Computed values

| formula | symmetry | functional | result |
|---|---|---|---|
| orthorhombic PdGaSn | Pnma | r2SCAN | occupation n_4d per Pd atom 9.3; band center ε_4d − EF of occupied Pd states -3.47 eV; occupation n_4s per Ga atom 1.3; band center ε_4s − EF of occupied Ga states -5.93 eV; occupation n_4p per Ga atom 1.9; band center ε_4p − EF of occupied Ga states -3.68 eV |
| rhombohedral Zr2PtAl3 | R-3m | r2SCAN | occupation n_4d per Zr atom 3.1; band center ε_4d − EF of occupied Zr states -1.77 eV; occupation n_5d per Pt atom 8.9; band center ε_5d − EF of occupied Pt states -4.15 eV; occupation n_3p per Al atom 2.3; band center ε_3p − EF of occupied Al states -3.47 eV |
| Ca(OH)I·4H2O | P-1 | r2SCAN+rVV10 | occupation n_2p per O atom 5.1; occupied O 2p band centre relative to the VBM -5.18 eV; occupation n_1s per H atom 0.4; occupied H 1s band centre relative to the VBM -8.06 eV; occupation n_5p per I atom 5.6; occupied I 5p band centre relative to the VBM -1.11 eV |
| monoclinic Cs4ThMo4O16 | P2/c | r2SCAN | occupation n_5p per Cs atom 5.9; occupied Cs 5p band centre relative to the VBM -5.75 eV; occupation n_6d per Th atom 1.3; occupied Th 6d band centre relative to the VBM -3.16 eV; occupation n_5f per Th atom 0.6; occupied Th 5f band centre relative to the VBM -1.92 eV |
| elpasolite Cs2KGdCl6 | - | r2SCAN+rVV10 | occupation n_5p per Cs atom 6.0; occupied Cs 5p band centre relative to the VBM -6.06 eV; occupation n_3p per K atom 6.0; occupied K 3p band centre relative to the VBM -10.54 eV; occupation n_5d per Gd atom 1.7; occupation n_4f per Gd atom 7.1 |
| tetragonal SrNiPdP2 | I-4m2 | r2SCAN | occupation n_3d per Ni atom 9.0; band center ε_3d − EF of occupied Ni states -1.72 eV; occupation n_4d per Pd atom 9.3; band center ε_4d − EF of occupied Pd states -3.87 eV; occupation n_3p per P atom 3.9; band center ε_3p − EF of occupied P states -4.31 eV |
| tetragonal W2Mn5AlB2 | P4/mbm | r2SCAN | occupation n_5d per W atom 4.9; band center ε_5d − EF of occupied W states -3.24 eV; occupation n_3d per Mn atom 5.8; band center ε_3d − EF of occupied Mn states -2.61 eV; occupation n_3p per Al atom 2.5; band center ε_3p − EF of occupied Al states -3.92 eV |
| tetragonal Ca2AgZn7 | P-4m2 | r2SCAN | occupation n_4d per Ag atom 9.9; band center ε_4d − EF of occupied Ag states -5.20 eV; occupation n_3d per Zn atom 10; band center ε_3d − EF of occupied Zn states -7.48 eV |
| Ag2SnF7 | C2/c | r2SCAN | occupation n_4d per Ag atom 9.6; occupied Ag 4d band centre relative to the VBM -1.49 eV; occupation n_5s per Sn atom 0.6; occupied Sn 5s band centre relative to the VBM -7.53 eV; occupation n_5p per Sn atom 0.7; occupied Sn 5p band centre relative to the VBM -5.16 eV |
| orthorhombic V3Rh4Zn | Pmma | r2SCAN | occupation n_3d per V atom 3.8; band center ε_3d − EF of occupied V states -2.20 eV; occupation n_4d per Rh atom 8.3; band center ε_4d − EF of occupied Rh states -3.19 eV; occupation n_3d per Zn atom 9.9; band center ε_3d − EF of occupied Zn states -7.43 eV |
| rhombohedral Sc4Ag2InGa | R-3m | r2SCAN | occupation n_5p per In atom 3.0; band center ε_5p − EF of occupied In states -2.26 eV; occupation n_4s per Ga atom 1.3; band center ε_4s − EF of occupied Ga states -6.52 eV; occupation n_4p per Ga atom 3.0; band center ε_4p − EF of occupied Ga states -2.11 eV |
| rhombohedral Ca2TaWO6 | R3 | r2SCAN+U | occupation n_5d per Ta atom 2.4; occupied Ta 5d band centre relative to the VBM -5.89 eV; occupation n_5d per W atom 4.0; occupied W 5d band centre relative to the VBM -3.12 eV; occupation n_2p per O atom 5.1; occupied O 2p band centre relative to the VBM -4.53 eV |
| orthorhombic Mg2TaIr3 | Cmmm | r2SCAN | occupation n_5d per Ta atom 3.9; band center ε_5d − EF of occupied Ta states -4.35 eV; occupation n_5d per Ir atom 8.3; band center ε_5d − EF of occupied Ir states -3.50 eV |
| tetragonal HoZrSb | I4/mmm | r2SCAN+rVV10 | occupation n_5d per Ho atom 2.3; band center ε_5d − EF of occupied Ho states -1.95 eV; occupation n_4d per Zr atom 3.2; band center ε_4d − EF of occupied Zr states -1.48 eV; occupation n_5s per Sb atom 1.4; band center ε_5s − EF of occupied Sb states -10.01 eV |
| rhombohedral Na2InNpCl6 | R3 | r2SCAN+U | occupation n_5s per In atom 1.9; occupied In 5s band centre relative to the VBM -2.41 eV; occupation n_5p per In atom 0.7; occupation n_6d per Np atom 1.6; occupation n_5f per Np atom 4.2; occupied Np 5f band centre relative to the VBM -0.28 eV |
| monoclinic Hf3Ni2Rh2As4 | Pm | r2SCAN | occupation n_4s per As atom 1.5; band center ε_4s − EF of occupied As states -12.10 eV; occupation n_4p per As atom 3.7; band center ε_4p − EF of occupied As states -4.32 eV |
| CsRbSnSe3 | C2/m | r2SCAN+rVV10 | occupation n_5p per Cs atom 6.0; occupied Cs 5p band centre relative to the VBM -7.59 eV; occupation n_4p per Rb atom 6.0; occupied Rb 4p band centre relative to the VBM -10.12 eV; occupation n_5s per Sn atom 1.2; occupied Sn 5s band centre relative to the VBM -7.50 eV |
| NiPtO4 | I41md | r2SCAN+U | occupation n_3d per Ni atom 8.0; band center ε_3d − EF of occupied Ni states -3.43 eV; occupation n_5d per Pt atom 7.3; band center ε_5d − EF of occupied Pt states -4.78 eV; occupation n_2p per O atom 4.9; band center ε_2p − EF of occupied O states -3.73 eV |
| hexagonal Y3Mg3RhZn2 | P-62m | r2SCAN | occupation n_4d per Y atom 2.4; band center ε_4d − EF of occupied Y states -1.52 eV; occupation n_4d per Rh atom 8.8; band center ε_4d − EF of occupied Rh states -2.16 eV; occupation n_3d per Zn atom 9.9; band center ε_3d − EF of occupied Zn states -7.19 eV |
| tetragonal Sc2IrPt3Sn4 | P-4m2 | r2SCAN | occupation n_5s per Sn atom 1.4; band center ε_5s − EF of occupied Sn states -8.34 eV; occupation n_5p per Sn atom 2.9; band center ε_5p − EF of occupied Sn states -3.88 eV |
| rhombohedral MgMnSe2 | R3m | r2SCAN+rVV10 | occupation n_3d per Mn atom 5.3; occupied Mn 3d band centre relative to the VBM -2.51 eV; occupation n_4p per Se atom 5.3; occupied Se 4p band centre relative to the VBM -2.37 eV |
| CoIrP | F-43m | r2SCAN | occupation n_3d per Co atom 8.0; band center ε_3d − EF of occupied Co states -1.64 eV; occupation n_5d per Ir atom 7.9; band center ε_5d − EF of occupied Ir states -3.75 eV; occupation n_3p per P atom 3.5; band center ε_3p − EF of occupied P states -6.29 eV |
| orthorhombic Ba2GaN | Pnma | r2SCAN+rVV10 | occupation n_2p per N atom 4.5; band center ε_2p − EF of occupied N states -2.34 eV |
| orthorhombic Fr2Cu2Cl5 | Imma | r2SCAN+rVV10 | occupation n_3d per Cu atom 9.6; band center ε_3d − EF of occupied Cu states -1.72 eV; occupation n_3p per Cl atom 5.6; band center ε_3p − EF of occupied Cl states -3.04 eV |
| orthorhombic Ca5Bi6O8Cl12 | Immm | r2SCAN | occupation n_6s per Bi atom 1.8; occupied Bi 6s band centre relative to the VBM -7.97 eV; occupation n_6p per Bi atom 1.4; occupied Bi 6p band centre relative to the VBM -3.10 eV; occupation n_2p per O atom 5.0; occupied O 2p band centre relative to the VBM -2.19 eV |
| monoclinic Hf2Ni3Cu4 | C2/m | r2SCAN | occupation n_5d per Hf atom 3.3; band center ε_5d − EF of occupied Hf states -2.88 eV; occupation n_3d per Ni atom 8.8; band center ε_3d − EF of occupied Ni states -2.21 eV; occupation n_3d per Cu atom 9.7; band center ε_3d − EF of occupied Cu states -3.46 eV |
| tetragonal ScRuIn | I4mm | r2SCAN | occupation n_5p per In atom 2.2; occupied In 5p band centre relative to the VBM -2.99 eV |
| VCoIrAl | F-43m | r2SCAN | occupation n_3p per Al atom 2.6; band center ε_3p − EF of occupied Al states -4.02 eV |
| orthorhombic Ca2RuPdSn4 | Amm2 | r2SCAN | occupation n_4d per Ru atom 7.7; band center ε_4d − EF of occupied Ru states -1.86 eV; occupation n_4d per Pd atom 9.4; band center ε_4d − EF of occupied Pd states -3.64 eV; occupation n_5s per Sn atom 1.5; band center ε_5s − EF of occupied Sn states -7.62 eV |
| Cs6Au2HCl3 | C2/m | r2SCAN+rVV10 | occupation n_5p per Cs atom 6.0; occupied Cs 5p band centre relative to the VBM -8.03 eV; occupation n_5d per Au atom 10; occupied Au 5d band centre relative to the VBM -1.89 eV; occupation n_1s per H atom 1.6; occupied H 1s band centre relative to the VBM -0.04 eV |
| orthorhombic Ba2Pu2O7 | Imma | r2SCAN+U | occupation n_5p per Ba atom 5.9; occupied Ba 5p band centre relative to the VBM -11.16 eV; occupation n_6d per Pu atom 1.6; occupied Pu 6d band centre relative to the VBM -3.37 eV; occupation n_5f per Pu atom 4.6; occupied Pu 5f band centre relative to the VBM -1.88 eV |
| CeEuCuTeSe2 | Cmcm | r2SCAN+rVV10 | occupation n_5d per Ce atom 1.9; occupation n_4f per Ce atom 1.3; occupied Ce 4f band centre relative to the VBM -0.46 eV; occupation n_5d per Eu atom 1.4; occupation n_4f per Eu atom 6.9; occupied Eu 4f band centre relative to the VBM -0.11 eV |